{"formula": "Cs3RbZn2F9", "sg": "P-3m1, No. 164", "xc": "DFT-r2SCAN", "Cs 5p electron count per atom (filled states)": 5.9, "barycentre of the filled part of the Cs 5p band referenced to the Fermi energy [eV]": -5.02, "Rb 4p electron count per atom (filled states)": 5.9, "barycentre of the filled part of the Rb 4p band referenced to the Fermi energy [eV]": -7.64, "Zn 3d electron count per atom (filled states)": 9.8, "barycentre of the filled part of the Zn 3d band referenced to the Fermi energy [eV]": -4.01}
{"formula": "NiAu2Zn5", "sg": "I4/mmm, No. 139", "xc": "DFT-r2SCAN", "Ni 3d electron count per atom (filled states)": 9.1, "barycentre of the filled part of the Ni 3d band referenced to the Fermi energy [eV]": -1.70, "Au 5d electron count per atom (filled states)": 9.8, "barycentre of the filled part of the Au 5d band referenced to the Fermi energy [eV]": -5.15, "Zn 3d electron count per atom (filled states)": 10, "barycentre of the filled part of the Zn 3d band referenced to the Fermi energy [eV]": -7.88}
{"formula": "PbNpF6", "sg": "Fm-3m, No. 225", "xc": "r2SCAN+U", "Np 5f electron count per atom (filled states)": 3.6, "Np 5f-band center vs. VBM (occupied states) [eV]": -0.72, "F 2p electron count per atom (filled states)": 5.5, "F 2p-band center vs. VBM (occupied states) [eV]": -3.56}
{"formula": "SrNiZn11", "sg": "C2/m", "xc": "DFT-r2SCAN", "Ni 3d electron count per atom (filled states)": 9.1, "barycentre of the filled part of the Ni 3d band referenced to the Fermi energy [eV]": -1.80, "Zn 3d electron count per atom (filled states)": 10, "barycentre of the filled part of the Zn 3d band referenced to the Fermi energy [eV]": -7.64}
{"formula": "BaIr2Zn3", "sg": "Cmcm, No. 63", "xc": "DFT-r2SCAN", "Ba 5p electron count per atom (filled states)": 6.0, "barycentre of the filled part of the Ba 5p band referenced to the Fermi energy [eV]": -13.72, "Ir 5d electron count per atom (filled states)": 8.6, "barycentre of the filled part of the Ir 5d band referenced to the Fermi energy [eV]": -2.22, "Zn 3d electron count per atom (filled states)": 10, "barycentre of the filled part of the Zn 3d band referenced to the Fermi energy [eV]": -7.12}
{"formula": "Sc3Ni3Zn", "sg": "Cmcm, No. 63", "xc": "DFT-r2SCAN", "Sc 3d electron count per atom (filled states)": 1.9, "barycentre of the filled part of the Sc 3d band referenced to the Fermi energy [eV]": -1.99, "Ni 3d electron count per atom (filled states)": 8.9, "barycentre of the filled part of the Ni 3d band referenced to the Fermi energy [eV]": -2.21, "Zn 3d electron count per atom (filled states)": 9.9, "barycentre of the filled part of the Zn 3d band referenced to the Fermi energy [eV]": -7.35}
{"formula": "Ni2VBO6", "sg": "Pnma, No. 62", "xc": "r2SCAN+U", "Ni 3d electron count per atom (filled states)": 8.2, "Ni 3d-band center vs. VBM (occupied states) [eV]": -2.54, "V 3d electron count per atom (filled states)": 2.9, "V 3d-band center vs. VBM (occupied states) [eV]": -3.83, "B 2p electron count per atom (filled states)": 0.9, "B 2p-band center vs. VBM (occupied states) [eV]": -5.61}
{"formula": "C10H16Cl2Si2", "sg": "P2_1/c, No. 14", "xc": "r2SCAN+rVV10", "Si 3p electron count per atom (filled states)": 1.9, "C 2p electron count per atom (filled states)": 3.4, "H 1s electron count per atom (filled states)": 0.8, "H 1s-band center vs. VBM (occupied states) [eV]": -5.28, "Cl 3p electron count per atom (filled states)": 5.4, "Cl 3p-band center vs. VBM (occupied states) [eV]": -1.85}